Calculated properties

Formula, Space group, Functional, "Near-Fermi-level density of states (DOS, window half-width ≈ 0.2 eV) [states/eV per atom]", Shear modulus (VRH average) [GPa], Young's modulus E in the Hill approximation [GPa], Poisson's ratio (Hill), Longitudinal wave speed cL in a polycrystal [km/s], Transverse wave speed cT in a polycrystalline solid [km/s]
Y2Co2RhSi, C2/m, r2SCAN meta-GGA, 0.755, 52.92, 141.4, 0.336, 5.349, 2.661